With r2SCAN meta-GGA, we obtain for IrTaO4 [Cmmm] a ρ_calc of 10.72 g/cm3, a cohesive energy per atom of 6.42 eV/atom and a total density of states (TDOS) at EF of 0.163 per eV per atom.
Calculations on MoSe [C2/m] (ISPIN = 1) with r2SCAN+rVV10 yield an atomic volume of 20.8 Å³ per atom.
Calculations on Ga4Al2O5 [C2/c] with the learned potential PET-MAD, at its own relaxed structure and not DFT's yield an equilibrium volume predicted by a machine-learned interatomic potential of 12.69 Å³ per atom, a MLIP formation energy (MLIP-relaxed structures) of -2.072 eV/atom and a ML-potential decomposition energy (negative if stable, all structures relaxed with the same potential) of 65 meV atom⁻¹.
With r2SCAN meta-GGA, we obtain for LuMn2GaGe [I4mm] a formation energy from the elements of -0.48 eV/atom.
Calculations on Na2HgZrO4 [P2/c] with HSE06 hybrid DFT yield an atomic volume of 13.3 Å³ per atom.
Calculations on Rb2SrTc2O5F2 [I4/mmm] with HSE06 hybrid DFT yield a calculated minimum vertical gap between the valence and conduction bands of 2.86 eV.
Calculations on Ti5As2 [C2/m] with r2SCAN+rVV10 yield a ρ_calc of 5.73 g/cm3, an E_compound − E_competing phases of 42 meV atom⁻¹, a cohesive energy per atom of 5.19 eV/atom and a total density of states (TDOS) at EF of 0.77 per eV per atom.
Calculations on SrRuO5 [Cc] with r2SCAN meta-GGA (remark: the magnetic order is undecided) yield a maximum magnetic moment on an individual atom of 0.13 μ_B, a saturation magnetisation μ_0M_s of 0.00 T and a magnetic energy difference ΔE = E_other − EFM (lowest-energy other order) of 1 meV per magnetic atom.
With r2SCAN meta-GGA, we obtain for the (100) surface of HfTi2O [Cmmm] a surface energy per unit area of 2.01 J m-2.
Calculations on MgV3N4 [P63/mmc] with r2SCAN meta-GGA (remark: the magnetic order is undecided) yield a magnetic moment of 0.04 Bohr magnetons per atom.
Calculations on PdGa4O8 [C2/m] with r2SCAN meta-GGA yield a magnetic moment of 0.00 Bohr magnetons per atom.
Calculations on the (0001) surface of MnNi2Ga3 [P-3m1] with r2SCAN meta-GGA yield a surface energy per unit area of 1.16 J m-2.
With r2SCAN meta-GGA, we obtain for Li2CoN [P-3m1] a formation energy from the elements of -0.38 eV/atom.
With r2SCAN meta-GGA, we obtain for WReSi [Pnma] an atomic volume of 14.4 Å³ per atom.
Calculations on Fe2NiGa [P4/nmm] with r2SCAN meta-GGA yield a r2SCAN saturation magnetization μ_0M_s of 1.32 T.
Calculations on Ge2C [C2/m] with r2SCAN meta-GGA yield a ρ_calc of 4.63 g/cm3, an E_compound − E_competing phases of 49 meV atom⁻¹ and a cohesive energy per atom of 5.07 eV/atom.